A Ru atom (bonded to 8 C, and to Cu of the surface) of intact adsorbed RuCpEt(CO)2 on pristine Cu(111) (coverage 1.14 per nm²) was studied in PBEsol ΔSCF on r2SCAN+rVV10 geometries (remark: not checked against measurements; less sure for a transition metal in a compound), where its core-level Ru 3d5/2 binding-energy shift (relative to Ru bonded to 8 C in gaseous RuCpEt(CO)2, after adding the adsorbate-free surface's work function) equals -1.53 eV.
A Ru atom (bonded to 7 C, and to 2 Al and Ru of the surface) of intact adsorbed (2,4-dimethylpentadienyl)(ethylcyclopentadienyl)ruthenium on bare RuAl (110) substrate (coverage 1.00 per nm²) was studied in PBEsol ΔSCF on r2SCAN+rVV10 geometries (remark: its lab check passed, but had no case like this; partly dissociated, with a bond stretched by over 18%; less sure for a transition metal in a compound), where its Ru 3d5/2 binding energy shift relative to the substrate peak equals 1.13 eV.